DFT results

With HSE06, we obtain for Hf$_5$Mg (space group P4/mmm, tetragonal) a formation energy of 0.08 eV/atom.
With PET-OMat-S (machine-learned potential), we obtain for ordered Pd$_2$Ge$_{0.5}$Si$_{0.5}$ (space group P4/mmm, tetragonal) a formation energy of -0.54 eV/atom.
With LDA, we obtain for ordered Al$_2$S$_2$Te$_{0.5}$Se$_{0.5}$ (space group Imm2, orthorhombic) (remark: doubtful: it includes the strain energy of another functional's geometry) a formation energy of -0.97 eV/atom.
Calculations on ScTi (space group P-3m1) (2 + 2 superlattice) with HSE06 (remark: doubtful: it includes the strain energy of another functional's geometry) yield a formation energy of 0.08 eV/atom.
Calculations on AsGaIn$_2$P$_2$ (space group C2, monoclinic) with PET-OMAD-S+D3(BJ) (machine-learned potential) yield a formation energy of -0.20 eV/atom.
With HSE06, we obtain for HfInPtRh (space group F$\bar{4}$3m, cubic) a formation energy of -0.95 eV/atom.
With PBEsol, we obtain for CoIn$_2$O$_8$Rh (space group P$\bar{1}$, triclinic) (remark: doubtful) a formation energy of -1.01 eV/atom.
Calculations on SnIn2Se2Te2 (space group R3m) with LDA (remark: doubtful: it includes the strain energy of another functional's geometry) yield a formation energy of -0.32 eV/atom.
With TM, we obtain for ordered InSbS$_{1.5}$Se$_{1.5}$ (space group R3m, rhombohedral) (remark: doubtful: it includes the strain energy of another functional's geometry) a formation energy of -0.43 eV/atom.
Calculations on HgNa$_2$S$_3$SeSi (space group Cm, monoclinic) with HSE06 yield a formation energy of -0.84 eV/atom.
With r2SCAN, we obtain for Mg$_3$N$_6$W$_2$ (space group I4/mmm, tetragonal) a formation energy of -0.57 eV/atom.
Calculations on Al$_2$Bi$_3$In (space group Imm2, orthorhombic) with r2SCAN+D3(BJ) yield a formation energy of 0.01 eV/atom.
Calculations on KNa2RbAg2Bi2 (space group Pm) with r2SCAN yield a formation energy of -0.35 eV/atom.
With r2SCAN, we obtain for AlMgO$_4$Sc (space group Imma, orthorhombic) a formation energy of -3.36 eV/atom.
Calculations on Al$_2$As$_3$Bi$_3$In$_4$ (space group P3m1, trigonal) with r2SCAN yield a formation energy of -0.15 eV/atom.
With PBEsol, we obtain for LiSr2LaSe4 (space group P2/m) a formation energy of -1.86 eV/atom.
With r2SCAN+D3(BJ), we obtain for PtS$_6$SnZr (space group P3m1, trigonal) a formation energy of -0.99 eV/atom.
Calculations on ZnPSe2S (space group P-1) with PBEsol+D3(BJ) yield a formation energy of -0.34 eV/atom.
With PET-OMAD-S (machine-learned potential), we obtain for Ca2CuAl7 (space group P4mm) a formation energy of -0.24 eV/atom.
Calculations on ScNbIn (space group I4mm) with PET-OMat-S (machine-learned potential) yield a formation energy of -0.04 eV/atom.
Calculations on F$_6$Na$_3$Zn (space group R3, rhombohedral) with PBEsol yield a formation energy of -2.33 eV/atom.
Calculations on Ca2Pd3Zn (space group R-3m) with HSE06 yield a formation energy of -0.81 eV/atom.
With r2SCAN+SOC, we obtain for ScZr$_3$ (space group P4/mmm, tetragonal) a formation energy of 0.05 eV/atom.
Calculations on Cu$_7$Te (space group Fm$\bar{3}$m, cubic) with LDA (remark: doubtful: it includes the strain energy of another functional's geometry) yield a formation energy of 0.24 eV/atom.